Nb3Se2, V_{Se}^{0} in a sheet, supercell of 45 atoms | PBEsol | DOS near E_F (about ±0.4 eV): 0.467 states/eV per atom
hexagonal Ni3Ta (P63/mmc), Nb_{Ta}, on 1 of 6 sublattice sites | PBEsol | DOS near E_F (about ±0.4 eV): 0.533 states/eV per atom
La2Ir3AgSb4 (C222), As substituting for Sb (site 3 of 3), 1 in 12 | HISS | DOS near E_F (about ±0.4 eV): 0.327 states/eV per atom
Mo2GaC MAX phase (P63/mmc), Mn substituting for Mo, 1 in 16 | HSE12s | DOS near E_F (about ±0.4 eV): 0.421 states/eV per atom | electron spin polarization in an energy window around E_F: -5.46 % | total spin moment m_s of the cell: 3.427 μ_B | largest local magnetic moment (spin contribution): 3.824 μ_B